Simulation summary

When the band of the symmetric Ge-H stretch of GeH3 bonded to Si (one mode per cell) at the reacting site after the step GeH4(g) → GeH3* + H* (at two neighbouring top atoms (bare Si and bare Si)) on otherwise hydrogen-covered silicon (111) face (cell area 1.2 nm²) is calculated with r²SCAN+rVV10 (remark: the product may have lower forms), the harmonic wavenumber is 2121 cm-1, the anharmonic wavenumber (Morse estimate) is 2044 cm-1 and the harmonic wavenumber with D in place of H is 1504 cm-1.

When the band of the O-H stretch of OH bonded to Si (3 modes per cell) at the reacting site before the step O-H* + MoOCl4 → O-MoOCl3* + HCl on (101) surface of α-cristobalite SiO₂ with 4.9 Q³ silanols/nm² (cell area 1.6 nm²) is calculated with r²SCAN+rVV10 (remark: such values missed their lab check in r2SCAN+rVV10), the harmonic wavenumber (intensity-weighted mean) is 3773 cm-1, the anharmonic wavenumber (Morse estimate) is 3582 cm-1 and the harmonic wavenumber with D in place of H is 2748 cm-1.